Simulation summary

HSE06 + transition-state theory with a kT/h prefactor predicts that Si_3≡Si• near SiO₂ on Si₀.₇₅Ge₀.₂₅(001) strained to the Si lattice (0.8 Å into the Si0.75Ge0.25 from interface 2, total charge 0, reaction: Si-H + HF → Si-F + H2) (remark: one path at one site in one model; not checked against measurements) has a log10 of the zero-point-corrected forward rate per second (at 125 °C) of -4.7, a log10 of the zero-point-corrected forward rate per second (at 400 °C) of 2.7, a log10 of the zero-point-corrected reverse rate per second (at 125 °C) of -9.3 and a log10 of the zero-point-corrected reverse rate per second (at 400 °C) of 0.0.